Computed values

Pb4SnSeTe4(100) surface (space group Imm2), d_slab = 6.9 Å by revPBE (remark: doubtful: it includes the strain energy of another functional's geometry) → surface energy 0.4 J/m²
ZnTe (zinc telluride) (space group F-43m), (110) face, d_slab = 8.7 Å by CHGNet 0.3.0 (machine-learned potential) → surface energy 0.1 J/m²; vs experimental value: surface energy = 0.56 J/m² ((110) face, fracture energy, fracture experiments)
hexagonal lanthanum sesquioxide(0001) surface, d_slab = 12.1 Å by PBE+D3 → surface energy 1.0 J/m²
ReSTe(001) surface (space group F-43m), d_slab = 15.1 Å by LDA (remark: doubtful: it includes the strain energy of another functional's geometry) → surface energy 0.8 J/m²
face-centered cubic metallic silver(110) surface, d_slab = 10.0 Å by PET-OMat-S (machine-learned potential) → surface energy 0.8 J/m²; vs experimental value: Ag (Fm-3m): mean surface energy = 1.14 J/m² (crystal-vapour)
Pb3SSe2 (space group P-3m1), (11-20) surface, 6.5 Å film by MACE-MPA-0 (machine-learned potential) → surface energy 0.4 J/m²
SrAu2As2(100) surface (space group P4/nmm), d_slab = 4.5 Å by PBEsol → surface energy 0.6 J/m²
ordered Na0.5Li0.5GaTe2(100) surface (space group I-4), d_slab = 10.1 Å by PBEsol → surface energy 0.4 J/m²
MnFePt(11-20) surface (space group P3m1), d_slab = 3.9 Å by PBEsol (remark: doubtful: it includes the strain energy of another functional's geometry) → surface energy 3.0 J/m²
ordered Ga0.5Al0.5P0.5Sb0.5(11-20) surface (space group R3m), d_slab = 6.2 Å by PBE (remark: doubtful: it includes the strain energy of another functional's geometry) → surface energy 0.6 J/m²
PdNiSi2(100) surface (space group Pmn2_1), d_slab = 5.1 Å by SevenNet-0 (machine-learned potential) → surface energy 1.0 J/m²
α-titanium(11-20) surface (space group P6_3/mmc), d_slab = 7.3 Å by PET-OMAD-S (machine-learned potential) → surface energy 2.0 J/m²; vs experimental value: Ti (P63/mmc): mean surface energy = 1.7 J/m²
NiCuSb2(10-10) surface (space group P-3m1), d_slab = 10.5 Å by AM05 → surface energy 0.9 J/m²
CsNC (space group Amm2), (010) surface, 14.4 Å film by r2SCAN+D4 → surface energy 0.2 J/m²
YScN2(110) surface (space group P4/mmm), d_slab = 9.4 Å by SevenNet-0+D3(BJ) (machine-learned potential) → surface energy 1.4 J/m²
CoNiGeSi(100) surface (space group P2_1), d_slab = 13.7 Å by r2SCAN (remark: doubtful: it includes the strain energy of another functional's geometry) → surface energy 1.3 J/m²
ZnSiSb2(11-20) surface (space group P3m1), d_slab = 4.3 Å by PET-OMat-S (machine-learned potential) → surface energy 0.3 J/m²
MnFe3(010) surface (space group Cmmm), d_slab = 7.9 Å by PBEsol (remark: doubtful) → surface energy 2.8 J/m²
trigonal Te (space group P3121), (0001) surface, 11.9 Å film by PBEsol → surface energy 0.3 J/m²
rock-salt hafnium(III) nitride(001) surface, d_slab = 13.5 Å by rVV10 (remark: doubtful: it includes the strain energy of another functional's geometry) → surface energy 1.7 J/m²
B1 lanthanum monoantimonide(001) surface, d_slab = 6.5 Å by PBE → surface energy 0.5 J/m²
PtSn4-type IrSn4(110) surface, d_slab = 5.6 Å by RPBE (remark: doubtful: it includes the strain energy of another functional's geometry) → surface energy 0.4 J/m²
CuInAl (space group Fmmm), (110) surface, 4.4 Å film by PET-MAD-S 1.6 (machine-learned potential) → surface energy 0.9 J/m²
wurtzite boron monophosphide(11-20) surface, d_slab = 9.5 Å by PET-OMat-S (machine-learned potential) → surface energy 1.7 J/m²
Cd2ZnS3 (space group C2), (100) surface, 6.0 Å film by Stillinger-Weber (force field) → surface energy 1.0 J/m²
Ti2HfCN2(010) surface (space group Imm2), d_slab = 4.3 Å by r2SCAN → surface energy 1.7 J/m²
ordered Cd0.5Hg0.5S0.5Se0.5(11-20) surface (space group P3m1), d_slab = 4.3 Å by vdW-DF-cx (remark: doubtful: it includes the strain energy of another functional's geometry) → surface energy 0.3 J/m²
C40 tantalum disilicide(0001) surface (space group P6_222), d_slab = 6.6 Å by PBE → surface energy 2.3 J/m²
ordered Si1.5Ge0.5C(100) surface (space group I-4m2), d_slab = 6.5 Å by PBEsol → surface energy 1.3 J/m²
ordered Cd0.75Hg0.25Se0.25Te0.75(11-20) surface (space group R3m), d_slab = 6.8 Å by PET-MAD-S 1.6 (machine-learned potential) → surface energy 0.3 J/m²
Ni2PAsS2(001) surface (space group P2_1), d_slab = 16.9 Å by PET-OMat-S (machine-learned potential) → surface energy 0.4 J/m²
Mg2PtSi(10-10) surface (space group P6_3/mmc), d_slab = 11.1 Å by PBEsol → surface energy 1.6 J/m²